With PBE0-D3(BJ)//ωB97X-D3(BJ), we obtain for the product-side complex on the gas-phase ligand-exchange pathway from Al(CH3)2Cl + SnCl4 to Al(CH3)Cl2 + Sn(CH3)Cl3 (spin singlet) (remark: not checked against measurements) an enthalpy at 298 K with respect to the infinitely separated reactants of -151.2 kJ/mol.
Calculations on Al on Zr's site next to Ta on Zr's site in monoclinic ZrO2 (space group P21/c) (charge -1, spin 1/2, about C1 symmetry, nucleus: Ta with 7 O at 2.02 to 2.23 Å, part of the defect and with the most spin) with r2SCAN on HSE06 geometries (remark: transition-metal guests' couplings missed their lab check; the orbital term is left out, and may be large; the isotropic part lacks core polarization; in a test radical the isotropic part was over 25% off the all-electron value) yield an A_dip(¹⁸¹Ta) (A∥ = A_iso + 2A_dip) of 57.8 MHz.
With RPBE//r2SCAN+rVV10, we obtain for (0001)-oriented GaN with NH2 (θ = 0.75) and NH3 (θ = 0.25) preadsorbed on separate top Ga atoms, plus HCl adsorbed at an areal density of 1.9 × 10¹⁴ cm⁻² (surface area of 1.05 nm² per cell) (remark: a rebuilt layer, which a real surface needn't reach; the polar slab has an unscreened field) a shift of the vacuum level from the unmodified surface, relative to the potential deep in the slab of 0.77 eV.
With r2SCAN+rVV10, we obtain for the reaction Si-O + CH3OH → Si-OCH3 + H-O of one molecule with one Si-O bond in porous low-k organosilicate glass (SiCOH) with two methyl groups per three Si atoms (simulated as Si27C18O45H54) (after reaction at a typical 1.61 Å bond between the Si under attack (4 O neighbors) and the leaving O (2 Si neighbors, bond angle 143°)) (remark: the glass is a bond-switching model) a Bader charge on Si at the site of attack of 3.26 e, an atoms-in-molecules (AIM) net charge of the leaving oxygen of -1.48 e, an atoms-in-molecules (AIM) net charge of the molecule's oxygen of -1.40 e and a net Bader charge on the transferring H of 0.66 e.
With RPBE//r2SCAN+rVV10, we obtain for the reaction As (second layer) + Si (top layer) → As (top layer) + Si (second layer) (direct exchange between the top two layers; the two bonded atoms swap places directly, with no adatom or vacancy to help) on adsorbate-free Si(001)-(2×1) strained biaxially by −3.0% in the surface plane (A = 2.22 nm² per surface cell) (remark: not checked against measurements; a bare dimer is flat rather than buckled in some state) a reaction barrier, largest energy increase from a minimum to a saddle of 0.87 eV and a backward barrier, largest climb from a minimum to a saddle of 1.82 eV.
With r2SCAN, we obtain for an O atom (bonded to 2 In and 1 Ga; 3.06 Å from the defect) at interstitial H (charge +1; as a hydroxyl; nearest metals Ga at 2.5 Å, In at 2.7 Å, In at 2.8 Å, Ga at 3.1 Å and In at 3.1 Å) in amorphous oxide of In and Ga in the atomic ratio 2:1 (remark: such values missed their lab check; a learned potential made the glass; includes a lasting rearrangement of the glass) a nuclear quadrupole coupling constant C_Q of ¹⁷O of 4.59 MHz and an EFG asymmetry parameter η of 0.75.
With HSE06, we obtain for Os_Hf in monoclinic hafnium oxide (charge +1, spin 3/2, about C1 symmetry, nucleus: O with 1 Os at 1.89 Å and 2 Hf at 2.11 to 2.20 Å, 1.89 Å from the atom with the most spin) an oxygen-17 hyperfine interaction tensor eigenvalue closest to zero of 5.95 MHz, a ¹⁷O principal hyperfine coupling constant (middle by magnitude) of -8.43 MHz, an oxygen-17 hyperfine interaction tensor eigenvalue farthest from zero of -13.4 MHz and a core contribution to the ¹⁷O Fermi contact term of 7.62 MHz.
Calculations on AlH(CH3) adsorbed at Al/Ni-terminated NiAl(110) with 3.0 nm⁻² of pre-adsorbed Me-amd (1.64 nm² cell, Me-amd: N,N'-dimethylacetamidinate) with r2SCAN+rVV10//rev-vdW-DF2 (remark: the same calculation in rev-vdW-DF2 missed its lab check on clean surfaces) yield an energy of formation from Al(s) and CH4(g) of -0.65 eV.
Calculations on the band of the antisymmetric C-H stretch of CH3 bonded to N (the lower in wavenumber of 2 such; one mode per cell) at the reacting site after the step O-HfCl3* + MeNH2 → O-HfCl2(NHMe)* + HCl (earlier: HfCl4 binds at O-H and loses Cl as HCl) on hydroxylated (101) face of α-cristobalite SiO2 with 4.9 OH nm⁻² present as single silanols (in-plane cell area of 1.6 nm²) with rev-vdW-DF2 (remark: the product may have lower forms) yield a mean bond distance of the stretching bonds of 1.103 angstrom.
Calculations on a freestanding (110) thin film (t = 1.25 nm) of cubic OsSi (osmium monosilicide) (space group #221) (thickness of 6 atomic planes) with PBEsol on rescaled r2SCAN geometries (remark: not checked against measurements) yield an energy per atom relative to the bulk crystal at 0 K of 0.262 eV atom⁻¹ and an excess energy per unit nominal surface area at 0 K of 2.06 J/m2.
Calculations on a Ga atom (neighbours O at 1.82, 1.83, 1.90 and 1.92 Å; nearest metal Zn at 2.81 Å) in amorphous oxide of Ga and Zn in the atomic ratio 1:5 (melt-quench model no. 5, without defects) with HSE06 ΔSCF on r2SCAN geometries (remark: not checked against measurements; a learned potential made the glass) yield a Ga 2p chemical shift in binding energy, referenced to the average of all Ga sites in the defect-free film of 0.17 eV.
Calculations on a Ga atom (bonded to 4 O; 2.12 Å from the defect) at an O vacancy (charge +2; the missing O was bonded to 2 Ga and 1 Zn; nearest metals Ga at 1.9 Å, Ga at 2.1 Å, Zn at 2.5 Å, Ga at 3.4 Å and Ga at 3.5 Å) in amorphous oxide of Ga and Zn in the atomic ratio 2:1 with r2SCAN (remark: not checked against measurements; a learned potential made the glass; without the cell's charged background, about 0.2 eV higher per unit of positive charge; with the core hole its sign may differ) yield a Ga 1s binding energy shift in the initial-state approximation, relative to the Ga mean in the pristine film of 1.01 eV and an initial-state Ga 1s core-level binding energy shift relative to the same atom in the defect-free structure of 0.88 eV.